Calculated properties

Compound, Symmetry, System, Functional, Remark, Result
V atom dissolved interstitially in amorphous Ru37Ta37N26, -, "inserted into the largest voids, then relaxed, average over sites", DFT-r2SCAN, this method missed its lab check; a learned potential made the glass; single hops understate the barrier to diffusion, "activation energy of the lowest-barrier elementary jump 1.59 eV; solution energy at the saddle point of the lowest-barrier hop, relative to bulk V 1.39 eV"
cubic SiC, F-43m, "F_C substitutional defect in the C core of a pure-edge Lomer dislocation, Burgers vector 1/2⟨110⟩, line along ⟨110⟩, glide plane (001), core structure: 5/7 ring, one defect per 12.3 Å of line", dielectric-dependent r²SCAN hybrid on r²SCAN geometries, "the same calculation in r2SCAN missed its lab check in Si; may be much too strong, as the cell's other dislocations add to the shear; the crystal between the cell's cores is strongly sheared", "binding energy to the dislocation (positive = attractive) for a mid-gap Fermi level, charge state +1 at the core and +2 in the bulk 2.41 eV"
cubic CoSi2, Fm-3m, "F_{i} diffusion, p(HF) = p(H2) = 1 bar, assuming a dilute solution and no compound formation", PBEsol + harmonic transition-state theory on rescaled r²SCAN geometries and vibrations, not checked against measurements; reaching this path from the most stable site may cost more, log₁₀ of the permeability Φ (atoms m⁻¹ s⁻¹) at 100 °C -30.3; log₁₀ of the permeability Φ (atoms m⁻¹ s⁻¹) at 400 °C -8.7; log₁₀ of the permeability Φ (atoms m⁻¹ s⁻¹) at 800 °C 1.5
elementary step Ru(acac)2(CO)2* → Ru(CH3C(O)CHC(CH2)O)(acac)(CO)2* + H* on Ru(0001) with 13.2 Al nm⁻² preadsorbed, -, "1.59 nm² cell, acac: acetylacetonate", RPBE//rev-vdW-DF2, the surface itself rearranges; the search may have missed a lower arrangement of the layer, energy barrier for the surface reaction from the adsorbed initial state 1.38 eV
gaseous Mo(iPrCp)2H, -, name: hydridobis(isopropylcyclopentadienyl)molybdenum, G0W0@ωB97X-D3(BJ)//ωB97X-D3(BJ), not checked against measurements, "IE of occupied level 7, numbered from the top with degenerate levels merged 9.4 eV; IE of occupied level 8, numbered from the top with degenerate levels merged 9.5 eV; IE of occupied level 9, numbered from the top with degenerate levels merged 11.7 eV; IE of occupied level 10, numbered from the top with degenerate levels merged 11.7 eV; IE of occupied level 11, numbered from the top with degenerate levels merged 12.0 eV; IE of occupied level 12, numbered from the top with degenerate levels merged 12.7 eV"
reaction of the SiGe model cluster GeH(OH)2-SiH3 with OH⁻ and N(CH3)4⁺ in water that breaks the Ge–Si bond, -, "3 more waters included explicitly, 1 mol dm⁻³ etchant with its components already associated, proceeds associatively", LC-ωPBE-D3(BJ)/SMD//B3LYP-D4, this method missed its lab check, "G_rel of the reactant complex (RC) at 25 °C, with the infinitely separated reactants set to zero 3.8 kJ/mol; ΔG‡(TS1) relative to separated reactants (Ge–O formation + 2 H transfers, 25 °C) 34.3 kJ/mol; G_rel of the 1st intermediate (adduct, T = 25 °C, referenced to separated reactants) 15.1 kJ/mol; G(TS2) − G(separated reactants) for the Ge–Si bond-breaking step at 25 °C 87.9 kJ/mol; G_rel of intermediate 2 after bond scission and attachment of a new group to the center (25 °C, reference: separated reactants) 83.6 kJ/mol; G(TS3, H transfer) − G(isolated reactants) at 25 °C 82.9 kJ/mol"
alpha-quartz SiO2, P3221, "Hg on Si's site, charge +1, spin 3/2, about C1 symmetry, nucleus: Si with 4 O at 1.59 to 1.69 Å, 3.96 Å from the atom with the most spin", r²SCAN on HSE06 geometries, "a lower, rearranged state exists; the ground state is unsure; the isotropic part lacks core polarization", ²⁹Si Fermi contact term 8.72 MHz; ²⁹Si dipolar hyperfine coupling T (A∥ = a_iso + 2T) -0.19 MHz
a-HfO2 (6.7 OH/nm²), -, "band of the O-H stretch of weakly hydrogen-bonded OH bonded to two Hf (the higher in wavenumber of 2 such; one mode per cell) at the reacting site before the step O-HfCl3* + H2O → O-HfCl2(OH)* + HCl (earlier: HfCl4 binds at O-H and loses Cl as HCl), 1.2 nm² surface cell", rev-vdW-DF2, "such values missed their lab check in r2SCAN+rVV10; one small patch, and a learned potential made the glass", ν̃_harm 3605 cm-1
bond-breaking step Ir(CH2CHCH2)3* → Ir(CH2CHCH2)2(CH2CHCH)* + hydrogen adatom on iridium (111) with a preadsorbed CO density of 5.6 nm⁻², -, supercell area of 1.61 nm², r²SCAN+rVV10//rev-vdW-DF2, "the same calculation in rev-vdW-DF2 missed its lab check on clean surfaces' barriers; the barrier may be too high, as the path starts above the reactants' lowest state", energy barrier for the surface reaction from the adsorbed initial state 0.70 eV
InAlP2 (P-4m2) with Be on 12.5% of the Al sites (1.4×10²¹ cm⁻³), -, "ordered alloy, periodic array of neutral dopants, at the undoped r2SCAN lattice, no spin-orbit coupling", LAK on r²SCAN geometries, not checked against measurements, number of free holes per dopant atom 1
amorphous InGaZnO4 generated with a cooling rate of 270 K/ps, -, metal with a share of the trapped electrons at an O vacancy holding one H (charge -1; with two electrons trapped on metals), LAK ΔSCF on r²SCAN geometries, not checked against measurements; a learned potential made the glass; most sites may ionize in a larger cell; some sites include a lasting rearrangement of the glass; most sites are probably less stable than at charge +1, dispersion (1 s.d.) of gallium 2p core-level shifts among the 7 such sites occupied by gallium 0.38 eV
gaseous SnCl2(py), -, name: dichloro(pyridine)tin, G0W0@ωB97X-D3(BJ)//ωB97X-D3(BJ), not checked against measurements, "IE of occupied level 14, numbered from the top with degenerate levels merged 17.2 eV; IE of occupied level 15, numbered from the top with degenerate levels merged 17.3 eV; IE of occupied level 16, numbered from the top with degenerate levels merged 18.9 eV; IE of occupied level 17, numbered from the top with degenerate levels merged 21.6 eV; IE of occupied level 18, numbered from the top with degenerate levels merged 23.2 eV; IE of occupied level 19, numbered from the top with degenerate levels merged 23.6 eV"
non-crystalline SrTiO3, -, "reaction Ti-O + NH3 → Ti-NH2 + H-O of one molecule with one Ti-O bond, single representative site, bond length 1.78 Å, nearest neighbors 4 O for the attacked Ti and 1 Ti and 3 Sr for the leaving O, whose other bonds lie at 99°, 108° and 133° to the breaking bond", r²SCAN on r²SCAN+rVV10 geometries, "barely checked against measurements; a learned potential made the glass; other bonds change too; probably about 0.2 eV too low, to judge by coupled cluster on molecules; the search is unsure in glasses with a metal; includes the molecule's move from another atom, where it may react more easily; the attacked bond doesn't fully break", energy barrier relative to the most stable pre-reaction complex at the bond 1.57 eV
β-Ga2O3, -, "H_{i}-V_{Ga} complex, Ga site in a shell of 4 O, mean radius 1.84 Å, charge states -1 and -2 with net moments of 1 μB and 0 μB respectively, the -1 state being metastable", DD-r²SCAN, such values missed their lab check, classical (Franck-Condon) emission energy for radiative electron capture at charge -1 1.74 eV; vertical photoionization energy for electron emission from charge state -2 4.56 eV
Al2O3 on cation-terminated In0.5Ga0.5As(001), -, Al atom (bonded to 4 O at 1.69 to 1.97 Å; 2.8 Å from the defect's centre; 3.4 Å into the amorphous Al2O3 from the interface) at an O vacancy (charge +2; 0.8 Å into the amorphous Al2O3 from the interface) in a stack, r²SCAN ΔSCF on HSE06 geometries, atoms' shifts narrowly missed their lab check; one small model of the interface; the alloy is an ordered stand-in; atoms move off their sites; the frozen core made Al's shifts 12% off in test molecules, core-level shift (CLS) of Al 2p from its mean binding energy inside the pristine (defect-free) amorphous Al2O3 0.81 eV
amorphous In-Ga-Zn oxide (In:Ga:Zn = 1:4:1), -, "Ga atom (neighbours O at 1.88, 1.90, 1.94 and 2.34 Å; nearest metal Zn at 2.84 Å; 1.65 Å from the defect) with the most spin in its sphere at an O vacancy (charge +1; the missing O was bonded to 2 Ga and 1 Zn; nearest metals Ga at 1.7 Å, Zn at 1.7 Å, Ga at 2.9 Å, Ga at 3.1 Å and Ga at 3.3 Å)", HSE06 on r²SCAN geometries, not checked against measurements; a learned potential made the glass; this method's Ga and In couplings were 30 to 70% too small in two measured radicals; the isotropic part lacks core polarization; this form is never the stable one in HSE06, isotropic hyperfine parameter for ⁶⁹Ga 2502 MHz; principal ⁶⁹Ga hyperfine coupling constant of smallest magnitude 2440 MHz; principal value of A(⁶⁹Ga) with the second-largest magnitude 2443 MHz; largest-magnitude principal value of the ⁶⁹Ga hyperfine tensor 2623 MHz
a single Mg adatom on monolayer MoSe2, -, -, r²SCAN+rVV10, this method missed its lab check on metal adatoms, adsorption energy relative to the free atom (negative = bound) -0.425 eV
a shorted capacitor of polar (Pca21) Hf0.5Zr0.5O2 (111) between Ru(0001) electrodes, -, "6 cation planes thick, ordered alloy, hcp Ru strained to fit the film, abrupt single-domain model, polarization counted from cubic fluorite, with Sr in place of all the outermost cations and 1 O removed for each outermost cation at its top interface, polarized toward the top interface, at the interface that the polarization points toward", r²SCAN+rVV10, not checked against measurements; the film reconstructed here, areal density of O(film)–Ru(electrode) contacts 2.2 per nm²; min. contact length (film O to electrode Ru) 2.02 Å; mean interfacial bond length between film O and electrode Ru 2.02 Å; areal density of Sr(film)–Ru(electrode) contacts 30.9 per nm²; min. contact length (film Sr to electrode Ru) 3.04 Å; mean interfacial bond length between film Sr and electrode Ru 3.63 Å
bare InAs(110), -, "surface As atom (bonded to 3 In, and to Si of the adsorbate; 0.3 Å below the adsorbate-free surface's top heavy atom) beside the adsorbed product of the step SiMe3(NMe2) → SiMe3* + NMe2*, coverage 0.64 per nm²", PBEsol ΔSCF on r²SCAN+rVV10 geometries, "its lab check passed, but had no case like this; the product may have lower forms", As 3d5/2 chemical shift referenced to the substrate's own As 3d5/2 line 0.17 eV
pristine (10-10) face of AlN, -, "ordered monolayer of the phosphonic acid C6H6F9O3P (R-PO(OH)2 → RPO3H* + H*, R = 1H,1H,2H,2H-perfluorohexyl, H* on a surface anion)", r²SCAN+rVV10 on rev-vdW-DF2 geometries, "not checked against measurements; a small difference, which magnifies errors; at one density or more, protons moved, so the layer isn't quite the equation's product", "ΔE per added molecule (2.16 → 2.59 molecules/nm², ΔE < 0 favorable) -6.3 eV; ΔE per added molecule (2.59 → 3.24 molecules/nm², ΔE < 0 favorable) -8.1 eV"
"indium gallium oxide (amorphous, 1 In per 5 Ga)", -, "Ga atom (bonded to 5 O at 1.90 to 2.04 Å), quenched, defect-free, sample ID 7", r²SCAN with semicore states, such values missed their lab check; a learned potential made the glass, ⁷¹Ga quadrupolar coupling constant C_Q 24.2 MHz
diamond-cubic Ge, -, "P_{Ge}-Ga_{Ge} complex, at the measured lattice, charge 0, atom: Ge with 1 P at 2.40 Å and 3 Ge at 2.46 to 2.47 Å, 2.4 Å from the defect", DFT-r2SCAN, -, QTAIM atomic charge of Ge in the ground state 0.16 e; shift in the QTAIM atomic charge of Ge from its value in the defect-free crystal 0.16 e
reaction Ti(N(CH3)2)3Cp(g) + 4 SiH3Cl(g) → TiSi2(s) + CpH(g) + 3 CH3NCH2(g) + 2 SiCl2(g) + 7 H2(g), -, -, CCSD(T) with measured sublimation enthalpies and rev-vdW-DF2's formation energy of the solid, -, Δ_rH(298 K) 6.25 eV
"fully NH-covered TiN(111), with NH on the N sites that continue the bulk lattice", -, "O atom (bonded to Ti of the surface) of adsorbed atomic O, surface concentration Γ = 1.08 nm⁻²", RPBE ΔSCF on r²SCAN+rVV10 geometries, not checked against measurements; an idealized termination; a bond of the surface opens, E_B(O 1s) + Φ(adsorbate-free surface) − E_B(O 1s of O bonded to 2 H in gas-phase H2O) -8.47 eV